We ran WC on Sr₂MnS₄ [No. 139] (+3.6% biaxial strain in the (001) plane, other dimensions held) and found that its average DOS within approximately ±0.2 eV of the Fermi level is 0.536 states/eV per atom, its spin polarization ratio near the Fermi energy is 23.31 % and its maximum local spin moment is 3.134 μB.
When GaAlAsSb [No. 25] is calculated with r²SCAN, the bulk modulus B0 is 63 GPa.